First-principles data

amorphous gallium zinc oxide with an atomic Ga:Zn ratio of 5:1, Ga atom (bonded to 4 O; 3.61 Å from the defect) at interstitial H (charge -1; as H on metal; nearest metals Zn at 1.6 Å, Ga at 1.7 Å, Ga at 3.0 Å, Ga at 3.1 Å and Ga at 3.6 Å) / r²SCAN (remark: such values missed their lab check; a learned potential made the glass; usually not the lowest form at this charge) / gallium-71 quadrupolar coupling C_Q -25.3 MHz / η (EFG) 0.20